Formula & Symmetry & Functional & Remark & LaNiO$_{2}$–LaNiN$_{2}$ mixing energy (P4/mmm endmembers as reference) [meV/atom] \\
\hline
La$_{2}$NNi$_{2}$O$_{3}$ & Fmmm, orthorhombic & HSE & doubtful: the cell and its end members may not have kept one structure & -44.69 \\